DFT results

We ran DFT-r2SCAN on Ti2VB4C (#166) and found that its net magnetization is 0.00 μB per atom.

When Ta5Se8 (R3m) is calculated with r2SCAN+rVV10, the net magnetization is 0.00 μB per atom.

We ran rev-vdW-DF2 on Pb3As2 (lead arsenide) (#166) and found that its net magnetization is 0.00 μB per atom.

We ran DFT-r2SCAN on SrMo2O7 (strontium molybdenum oxide) (#15) and found that its net magnetization is 0.00 μB per atom.